- (11-20)-oriented NaScS2 surface (R-3m), 5.6-Å-thick slab: r²SCAN valence band maximum below the vacuum level 4.9 eV
- BiAsSe3 (R3m), 2D sheet, 1-layer slab: rVV10 valence band maximum below the vacuum level 5.9 eV
- (110)-oriented ordered PbS0.5Se0.5 surface (I4_1/amd), 8.5-Å-thick slab: HSEsol valence band maximum below the vacuum level 5.1 eV
- CdSe (P42/mnm), (100) surface, 11.1 Å film: GGA-PBEsol valence band maximum below the vacuum level 5.7 eV [observed: CdSe (wurtzite, P63mc): ionisation energy = 6.5 eV]
- (110)-oriented BaCuBi surface (I4_1md), 8.3-Å-thick slab: GGA-PBEsol valence band maximum below the vacuum level 3.6 eV
- K2CdSnS4 (I-4), (100) surface, 18.1 Å film: r²SCAN valence band maximum below the vacuum level 6.1 eV
- (11-20)-oriented Ba2AuP surface (R-3m), 9.3-Å-thick slab: r²SCAN valence band maximum below the vacuum level 3.2 eV
- (100)-oriented ordered Sc0.5Al0.5N surface (P4/nmm), 12.3-Å-thick slab: optB88-vdW valence band maximum below the vacuum level 4.2 eV